Nb-Co compound NbCo2 (space group P63/mmc, No. 194), +0.8% biaxial strain in the (0001) plane; HISS; mean density of states in a window of roughly ±0.4 eV centred on E_F: 0.377 states/eV per atom; spin polarization ratio near the Fermi energy: 11.01 %; largest local spin magnetic moment μ_spin: 2.115 μB
Fe-Pd-Ni compound Fe2PdNi5 (space group Pbam, No. 55); N12; mean density of states in a window of roughly ±0.4 eV centred on E_F: 0.986 states/eV per atom; spin polarization ratio near the Fermi energy: -67.41 %; largest local spin magnetic moment μ_spin: 2.812 μB
Ti3AlC2 (space group P63/mmc), -3% biaxial strain in the (11-20) plane, other dimensions held; PBEsol; mean density of states in a window of roughly ±0.4 eV centred on E_F: 0.309 states/eV per atom; total energy per atom referenced to zero strain: 31.26 meV atom⁻¹; mean in-plane stress (negative in compression): -14.40 GPa
Mo-Pt-Al compound Mo3Pt12Al (space group P4/mmm, No. 123); optB88-vdW; mean density of states in a window of roughly ±0.4 eV centred on E_F: 0.953 states/eV per atom; spin polarization ratio near the Fermi energy: 15.74 %; largest local spin magnetic moment μ_spin: 1.383 μB